Q: What does BEEF-vdW give for ordered Cd₀.₂₅Hg₀.₇₅Se₀.₅Te₀.₅(112̄0) surface (R3m, #160) (6.7 Å thick film)?
A: The calculated minimum direct band gap is 0.847 eV.

Task: estimate the HISS+SOC result for LiLuSTe (P3m1, #156).
Answer: calculated minimum direct band gap 3.593 eV and reciprocal of the direction-averaged inverse hole effective mass 0.327 m₀

Task: estimate the DFT-HSE06 result for ordered AlP₀.₄Sb₀.₆(100) surface (I4̄m2, #119) (6.2 Å thick film).
Answer: calculated minimum direct band gap 0.768 eV

Q: What does DFT-HSE06 give for Cs₂Sb(010) surface (Pnma, #62) (9.5 Å thick film) (remark: doubtful: the gap is so narrow that the bands may be crossed or inverted)?
A: The calculated minimum direct band gap is 0.159 eV.

Task: estimate the DFT-HSE06 result for KTlCl₂(112̄0) surface (R3m, #160) (10.8 Å thick film).
Answer: calculated minimum direct band gap 4.763 eV

Q: What does DFT-PBEsol give for Sr₄PbS₅(100) surface (I4/mmm, #139) (6.3 Å thick film) (remark: doubtful: the gap is so narrow that the bands may be crossed or inverted)?
A: The calculated minimum direct band gap is 0.429 eV.

Q: What does DFT-r2SCAN give for CsInBiH(112̄0) surface (P3m1, #156) (4.8 Å thick film)?
A: The calculated minimum direct band gap is 1.371 eV.

Q: What does rVV10 give for a two-dimensional structure of WMo₂S₆ (Cm, #8) (2-layer)?
A: The calculated minimum direct band gap is 1.063 eV.

Q: What does DFT (LDA) give for a two-dimensional structure of GaCl (gallium(I) chloride) (C2/m, #12) (3-layer)?
A: The calculated minimum direct band gap is 0.548 eV.

Q: What does DFT-r2SCAN give for BeHgZn₂S₄(112̄0) surface (R3m, #160) (7.5 Å thick film)?
A: The calculated minimum direct band gap is 2.272 eV.

Q: What does r²SCAN+SOC give for CaSn₂Te₃(100) surface (Immm, #71) (11.2 Å thick film)?
A: The calculated minimum direct band gap is 0.412 eV.

Q: What does MS-B86bl give for CdGaAsS(112̄0) surface (R3m, #160) (8.1 Å thick film)?
A: The calculated minimum direct band gap is 1.830 eV.